ωB97M-V/C-PCM//B3LYP-D4 predicts that H3O⁺-assisted Si–O bond cleavage by HF in the low-k organosilicate cluster model Si(OSiH3)2(CH3)-OSiH3 in aqueous solution (3 further explicit waters, etchant at 1 mol/L, its parts already together, associative path) (remark: this method missed its lab check) has a relative Gibbs energy of the pre-reactive complex (25 °C, separated reactants as zero) of 34.1 kJ/mol, a free energy of activation from the separated reactants to the first transition state at 25 °C (Si–F bond formation with 2 hydrogen transfers) of 100.0 kJ/mol, a ΔG for forming the first intermediate, an adduct, from the separate reactants at 25 °C of 99.6 kJ/mol, a Gibbs free energy of the second intermediate (adduct) relative to the separated reactants at 25 °C of 65.1 kJ/mol and a Gibbs energy ΔG of the post-reactive complex relative to the reactants at infinite separation (25 °C) of 25.6 kJ/mol.
PBE0-D3(BJ)/SMD//B3LYP-D4 predicts that HBr-mediated Cd–S bond scission in the CdS model cluster Cd(OH)(H2O)2-SH in water (3 further explicit waters, etchant at 1 mol/L, its parts already together, a path on which the metal first binds the new group) (remark: this method missed its lab check; includes the metal's uptake of water; the metal may hold too few waters) has a relative Gibbs energy of the pre-reactive complex (25 °C, separated reactants as zero) of -66.7 kJ/mol, a ΔG‡(TS1) vs. separated reactants (Cd–Br formation, 25 °C) of -58.4 kJ/mol, a ΔG(INT) relative to isolated reactants (bond unbroken, new metal-bound group other than H₂O, T = 25 °C) of -93.0 kJ/mol, a ΔG of TS2 vs. separated reactants (Cd–S cleavage, 25 °C) of -30.3 kJ/mol and a Gibbs energy ΔG of the post-reactive complex relative to the reactants at infinite separation (25 °C) of -38.6 kJ/mol.
PBE0-D3(BJ)/SMD//B3LYP-D4 gives the breaking of the Si–H bond in SiH(OH)2-H by aqueous HF2⁻ (3 further explicit waters, etchant at 1 mol/L, associative path) (remark: this method missed its lab check) a relative Gibbs energy of the pre-reactive complex (25 °C, separated reactants as zero) of 4.4 kJ/mol, a ΔG‡(TS1) vs. separated reactants (Si–F formation, 25 °C) of 42.1 kJ/mol, a ΔG of the adduct intermediate with respect to the separate reactants at 25 °C of 24.6 kJ/mol, a Gibbs energy change from the separated reactants to transition state 2 (Si–H bond scission accompanied by hydrogen transfer) at 25 °C of 49.6 kJ/mol and a Gibbs energy ΔG of the post-reactive complex relative to the reactants at infinite separation (25 °C) of -81.8 kJ/mol.
ωB97M-V/SMD//B3LYP-D4 gives HF2⁻/NH4⁺ attack on the Si–O bond of Si(NH2)3–OSiH3 (SiON cluster model) in water (3 further explicit waters, etchant at 1 mol/L, its parts already together, associative path) (remark: this method missed its lab check) a relative Gibbs energy of the pre-reactive complex (25 °C, separated reactants as zero) of 20.1 kJ/mol, a ΔG‡(TS1) vs. separated reactants (Si–F formation, 25 °C) of 22.2 kJ/mol, a ΔG for forming the first intermediate, an adduct, from the separate reactants at 25 °C of -37.3 kJ/mol, a TS2 free energy referenced to the free reactants (H-transfer step, T = 25 °C) of -21.0 kJ/mol, a Gibbs free energy of the second intermediate (adduct) relative to the separated reactants at 25 °C of -25.4 kJ/mol and a G(TS3) − ΣG(isolated reactants) for Si–O bond making with H transfer at 25 °C of 8.1 kJ/mol.
PBE0-D3(BJ)/SMD//B3LYP-D4 gives wet-chemical scission of the tin silicate model compound SiF3–OSn(OH)3 at its Si–O linkage by F⁻ in aqueous medium (3 further explicit waters, etchant at 1 mol/L, associative path) (remark: this method missed its lab check; includes the metal's uptake of water; the metal may hold too few waters; forms with a further bridge, which can be much lower, were left out) a relative Gibbs energy of the pre-reactive complex (25 °C, separated reactants as zero) of -36.4 kJ/mol, a ΔG‡(TS1) vs. separated reactants (Si–F formation, 25 °C) of -20.9 kJ/mol, a ΔG for forming the first intermediate, an adduct, from the separate reactants at 25 °C of -40.2 kJ/mol, a ΔG‡ of TS2 (2 H transfers) measured from the separated reactants at 25 °C of -21.3 kJ/mol, a Gibbs free energy of the second intermediate (adduct) relative to the separated reactants at 25 °C of -38.6 kJ/mol and a relative Gibbs energy of the third transition state (Si-O bond formation, 25 °C, separated reactants = 0) of -18.7 kJ/mol.
LC-ωPBE-D3(BJ)/SMD//B3LYP-D4 predicts that the wet-etch step in which H3PO4 in water breaks the Ge-O bond of Ge(OH)3-OSiH3 (cluster model of the oxide formed on SiGe) (no further explicit waters, etchant at 1 mol/L, associative path) (remark: this method missed its lab check) has a relative Gibbs energy of the pre-reactive complex (25 °C, separated reactants as zero) of 14.3 kJ/mol, a Gibbs free energy difference ΔG at 25 °C of transition state 1 (Ge-O formation accompanied by H transfer) with respect to the sum of the isolated reactants of 45.1 kJ/mol, a ΔG of the adduct intermediate with respect to the separate reactants at 25 °C of 33.1 kJ/mol, a ΔG of TS2 vs. separated reactants (Ge–O cleavage, 25 °C) of 38.0 kJ/mol and a Gibbs energy ΔG of the post-reactive complex relative to the reactants at infinite separation (25 °C) of 17.0 kJ/mol.
ωB97M-V/SMD//B3LYP-D4 predicts that the aqueous cleavage of the Si-H bond of Si-H on the dimer of a nine-atom cage cut from Si(100) and capped with H (a cluster model of silicon) by NH2O⁻ (3 further explicit waters, etchant at 1 mol/L, associative path) (remark: this method missed its lab check) has a relative Gibbs energy of the pre-reactive complex (25 °C, separated reactants as zero) of 22.9 kJ/mol, a ΔG‡(TS1) vs. separated reactants (Si–O formation, 25 °C) of 23.3 kJ/mol, a ΔG of the adduct intermediate with respect to the separate reactants at 25 °C of 5.5 kJ/mol, a Gibbs energy change from the separated reactants to transition state 2 (Si–H bond scission accompanied by hydrogen transfer) at 25 °C of 75.1 kJ/mol and a Gibbs energy ΔG of the post-reactive complex relative to the reactants at infinite separation (25 °C) of -48.4 kJ/mol.
PBE0-D3(BJ)/SMD//B3LYP-D4 predicts that Si-Si scission by F⁻(aq) (Si model cluster: Si(OH)3-SiH2F) (3 further explicit waters, etchant at 1 mol/L, associative path) (remark: this method missed its lab check) has a relative Gibbs energy of the pre-reactive complex (25 °C, separated reactants as zero) of 7.9 kJ/mol, a ΔG‡(TS1) vs. separated reactants (Si–F formation, 25 °C) of 35.2 kJ/mol, a ΔG of the adduct intermediate with respect to the separate reactants at 25 °C of 22.0 kJ/mol, a free-energy change at 25 °C on going from the separated reactants to the second transition state (in which Si–Si breaks and H is transferred) of 51.8 kJ/mol and a Gibbs energy ΔG of the post-reactive complex relative to the reactants at infinite separation (25 °C) of -79.8 kJ/mol.